Calculated properties

Formula	Symmetry	System	experimental value	Functional	Remark	Result
orthorhombic TmMn$_{2}$O$_{5}$	Pbam, #55	gap: HSE06, wavelength: 193, period: 100, width: 30, height: 100	-	Meep, on r2SCAN with the gap of HSE06	-	polarization extinction ratio (PER) of the wire grid at 193 nm 28.5 dB; transmittance of the wire-grid polariser at a wavelength of 193 nm 41 %
In2TeS2	Cc	wavelength: 248	-	HSE06	-	HSE06 refractive index at 248 nm 2.82; birefringence Δn (λ = 248 nm, HSE06 bands) 0.398
hexagonal LaMoGe$_{3}$	P6$_{3}$/mmc, #194	-	-	r²SCAN	-	atomic volume 19.9 Å³/atom
NbAu3	I4/mmm	(101) surface	-	r2SCAN+rVV10	-	E$_{surf}$ 1.84 J/m2
cubic La$_{3}$ZrO(111) surface	Pm$\bar{3}$m, #221	-	-	r2SCAN+rVV10	-	WF 3.41 eV
tetragonal Zn$_{5}$OS$_{4}$	I$\bar{4}$m2, #119	-	-	r²SCAN	-	volumetric mass density 4.42 g/cm³; energy relative to competing phases 56 meV/atom; energy of cohesion 3.26 eV atom⁻¹
rhombohedral Ni$_{2}$Bi$_{3}$	R$\bar{3}$c, #167	-	-	r2SCAN+rVV10	-	ΔE$_{f}$ 0.03 eV atom⁻¹
tetragonal GaSi$_{2}$As	I$\bar{4}$2d, #122	-	-	r2SCAN+rVV10	-	magnetic moment 0.00 μB/atom
monoclinic Cu$_{3}$SiO$_{5}$	C2/m, #12	temperature: 300	-	Boltzmann equation in r2SCAN+U	-	average phonon linewidth-to-frequency ratio at 300 K from the Boltzmann transport equation with r2SCAN+U 3.02 %; relative contribution of phonon coherences to the lattice thermal conductivity at 300 K (BTE, r2SCAN+U) 11.12 %
cubic Ge$_{3}$P$_{4}$	P$\bar{4}$3m, #215	-	-	r²SCAN	-	lattice thermal conductivity along the most conductive direction at 300 K (BTE, r2SCAN) 24.62 W/(m·K); isotopically pure average lattice thermal conductivity at 300 K (r2SCAN, BTE) 29.89 W/(m·K); four-phonon contribution to the total scattering rate of heat-carrying phonons at 300 K (BTE, r2SCAN) 6.9 %; phonon MFP at 50% of cumulative κ$_{L}$ at 300 K from the Boltzmann transport equation with r2SCAN 102.7 nm; κ$_{L}$ along a at 300 K (BTE, r2SCAN) 24.62 W/(m·K); κ$_{lat}$,b (300 K, BTE, r2SCAN) 24.62 W/(m·K)
triclinic Li$_{2}$Cu$_{2}$MgSi$_{4}$O$_{12}$	P$\bar{1}$, #2	-	-	HSE06	with a line 81% as strong at 1083 cm⁻¹	frequency ω of the mode with the highest IR intensity at the HSE06 level 945 cm-1
orthorhombic barium disilicide	Pnma, #62	-	thermal conductivity = 1.55 W/(m K) (293 K, approximate)	Boltzmann equation in r2SCAN	-	off-diagonal share of the lattice thermal conductivity at 300 K from r2SCAN Boltzmann transport 7.00 %; ratio of κ$_{L}$ in the most conductive direction to that in the least conductive at 300 K (Boltzmann transport, r²SCAN) 1.22; lattice thermal conductivity along the least conductive direction at 300 K (BTE, r2SCAN) 1.31 W/(m·K); mean relative spectral width of the phonon modes at 300 K from Boltzmann transport theory at the r²SCAN level 2.40 %; r2SCAN direction-averaged lattice thermal conductivity κ$_{L}$ at 300 K 1.4 W/(m·K)
PtGe2	Pnnm	(010) surface	-	r²SCAN	-	WF 4.65 eV
wolframite indium tantalate	-	-	-	AMSET without the carriers' screening of phonons (r2SCAN's bands fitted to HSE06's, with spin-orbit coupling)	-	ratio of POP to total scattering rate for holes in the pristine crystal at T = 600 K 97 %; AMSET peak σS² along the most favorable axis divided by σS² along the least favorable axis at equal p-type doping and 600 K 2.1; (S²σ)_max for hole doping along the highest-PF axis (AMSET, T = 600 K) 5.9 μW/(cm K²); AMSET electrical conductivity at 600 K for a hole concentration of 10¹⁹ cm⁻³ 1 S/cm; AMSET carrier mobility at a p-type doping level of 10¹⁹ cm⁻³ and T = 600 K 1 cm²/Vs
cubic Al$_{4}$SbAs$_{3}$	P$\bar{4}$3m, #215	-	-	Boltzmann equation in r2SCAN+rVV10	-	off-diagonal share of the lattice thermal conductivity at 300 K from r2SCAN Boltzmann transport 0.40 %; ratio of κ$_{L}$ in the most conductive direction to that in the least conductive at 300 K (Boltzmann transport, r²SCAN) 1.00; lattice thermal conductivity along the least conductive direction at 300 K (BTE, r2SCAN) 52.79 W/(m·K); mean relative spectral width of the phonon modes at 300 K from Boltzmann transport theory at the r²SCAN level 0.25 %; mean phonon thermal conductivity κ$_{ph}$ at 300 K calculated using r2SCAN with van der Waals corrections 52.8 W/(m·K)
stannite Cu$_{2}$CdSiTe$_{4}$	-	-	density = 5.86 g/cm³ (stannite, 300 K, X-ray)	r2SCANh	-	calculated smallest direct gap 1.32 eV; bandgap calculated with spin–orbit coupling (SOC) 1.13 eV; volumetric mass density 5.78 g/cm³; energy relative to competing phases -4 meV/atom
tetragonal calcium stannate	I4/mcm, #140	-	-	r2SCAN with the gap of HSE06, with independent particles	-	max. principal RI (λ = 450 nm) 1.98
monoclinic Ba$_{5}$YO$_{6}$	C2/m, #12	-	-	r²SCAN	-	λ⟨ω²⟩ 194 meV²; logarithmic average phonon frequency ω$_{log}$ in r2SCAN, including any spin-orbit correction 18.0 meV
Mg4ZnSe5	P21	-	-	HSE06	-	calculated smallest direct gap 3.46 eV
orthorhombic CaNb$_{2}$O$_{4}$	Pbcm, #57	-	-	r2SCAN with the gap of HSE06, with independent particles	-	maximum principal long-wavelength index of refraction 2.96; single-oscillator energy E$_{0}$ 4.5 eV
monoclinic Cu$_{2}$SnSe$_{2}$S	Cc, #9	-	-	r²SCAN	-	volumetric mass density 5.45 g/cm³; energy relative to competing phases 32 meV/atom; energy of cohesion 3.52 eV atom⁻¹
tetragonal CaCu$_{4}$Al$_{8}$(100) surface	I4/mmm, #139	-	-	r²SCAN	-	E$_{surf}$ 1.08 J/m2
tetragonal AlGe$_{2}$Sb	I$\bar{4}$2d, #122	-	-	r2SCAN+rVV10	-	atomic volume 26.1 Å³/atom
orthorhombic TaZnAl(110) surface	Cmcm, #63	-	-	r²SCAN	-	WF 4.60 eV